Relaxed structures from a DFT study of a free-standing (100) film of 7 cation layers cut from antipolar orthorhombic (Pbca) ZrO2; indexed on a 10.1 × 5.3 × 5.1 Å cell, bare

They can include metastable forms, forms that only their symmetry keeps from distorting, and reference structures, such as a clean host or a free molecule. Many lattices were held, and may come from another functional. Learned potentials proposed many of the starting structures, and made any amorphous part.

A film (28 O and 14 Zr atoms), relaxed in r2SCAN+rVV10:
42
Lattice="5.0853 0 0 0 5.2627 0 0 0 31.3" pbc="T T F"
O 0.09 1.951 7.015
O 2.634 4.457 7.214
Zr 3.944 0.675 7.918
Zr 1.364 3.193 8.1
O 0.038 4.588 8.806
O 2.495 1.644 8.991
O 5.011 1.821 9.589
O 2.314 4.084 9.902
Zr 1.018 0.33 10.522
Zr 3.611 2.788 10.815
O 4.926 4.286 11.577
O 2.533 1.142 11.731
O 5.021 1.603 12.099
O 2.628 3.697 12.51
Zr 3.868 0.012 13.198
Zr 1.409 2.291 13.344
O 0.657 0.366 14.171
O 3.136 1.643 14.295
O 0.574 3.098 14.973
O 3.191 4.361 15.017
Zr 3.819 2.623 15.992
Zr 1.303 4.892 15.953
O 5.084 1.056 16.895
O 2.531 1.163 16.929
O 2.546 3.676 17.373
O 0.018 3.802 17.352
Zr 1.252 2.227 18.309
Zr 3.802 5.242 18.293
O 4.422 1.77 19.239
O 1.881 0.434 19.251
O 1.903 3.078 20.07
O 4.446 4.385 20.059
Zr 3.815 2.647 21.017
Zr 1.273 4.821 21.017
O 2.516 1.088 21.859
O 5.057 1.115 21.856
O 0.03 3.626 22.461
O 2.574 3.839 22.463
Zr 3.883 0.127 23.292
Zr 1.341 2.075 23.292
O 0.46 0.603 24.281
O 3.001 1.597 24.285
